Calculated properties

Cr$_{2}$HF (space group P$\bar{4}$m2), at a pressure of 6 GPa
functional: GGA-PBEsol
remark: not the ground state
magnetic moment per atom: 0.98 μB/atom

Na$_{4}$IrO$_{4}$ (space group I4/m), uniaxially strained by -3.6% along [110]
functional: GGA-PBE
magnetic moment per atom: 0.33 μB/atom

Fe3Co3Mg2C2 (space group P4mm), +1% uniaxial strain along [110], other dimensions held
functional: GGA-PBEsol
magnetic moment per atom: 0.51 μB/atom

ZnNi$_{2}$O$_{4}$ spinel, +2% biaxial strain parallel to (111)
functional: vdW-DF2
magnetic moment per atom: 0.29 μB/atom

Ta$_{4}$FeS$_{8}$ (space group F$\bar{4}$3m)
functional: GGA-PBEsol
magnetic moment per atom: 0.32 μB/atom

Fe (space group Im$\bar{3}$m), relaxed from Fmmm
functional: GGA-PBEsol
magnetic moment per atom: 2.10 μB/atom
measured: saturation moment per atom = 2.2 μB (bcc)

SrMnO3 (space group Pm-3m), at 4.5 GPa
functional: rVV10
magnetic moment per atom: 0.60 μB/atom

Fe15Co (space group Pm-3m), +2% uniaxial strain along [001]
functional: GGA-PBEsol
magnetic moment per atom: 2.24 μB/atom

Co$_{2}$Ni$_{3}$Cu$_{3}$ (space group P4mm), -1% biaxial strain parallel to (110)
functional: GGA-PBEsol
remark: doubtful
magnetic moment per atom: 0.58 μB/atom

ZnMn$_{2}$S$_{4}$ (space group Fd$\bar{3}$m)
functional: r²SCAN
magnetic moment per atom: 1.07 μB/atom

MoSn$_{2}$S$_{6}$ (space group C2/m), -3.6% biaxial strain parallel to (001)
functional: rSCAN
magnetic moment per atom: 0.15 μB/atom

MnFeP$_{2}$Te$_{6}$, freestanding sheet
functional: GGA-PBEsol
magnetic moment per atom: 0.49 μB/atom